Simulation summary

| Formula | Case | Method | Remark | Ni impurity moment [μ_B] |
|---|---|---|---|---|
| Ni at the Σ5 (210)[001] symmetric tilt grain boundary in fcc Rh | Rh-site substitution, solute areal density 3.1 nm⁻² | DFT-r2SCAN | the functionals differ on the solute's moment | 0.70 |